DFT results

Al2 Ga1 N3 [No. 8], neutral N vacancy (VN) (site 3 of 6), 36-atom cell, from the pure elements
functional: MACE-MPA-0 (machine-learned potential)
formation energy: 5.60 eV

Ge1 N8 Si5 [No. 6], neutral N vacancy (VN) (site 3 of 8), 42-atom cell, from the pure elements
functional: r2SCAN
remark: doubtful: it includes the strain energy of another functional's geometry
formation energy: 6.00 eV

C2 Hf3 N4 Ti3 [No. 8], neutral Hf vacancy (VHf) (next to 3 C and 3 N), 36-atom cell, from the pure elements
functional: MACE-MPA-0 (machine-learned potential)
formation energy: 4.74 eV

K3 Nb2 O9 Ta1 [No. 99], neutral Nb vacancy (VNb) (site 2 of 2), 30-atom cell, from the pure elements
functional: SevenNet-l3i5 (machine-learned potential)
formation energy: 15.93 eV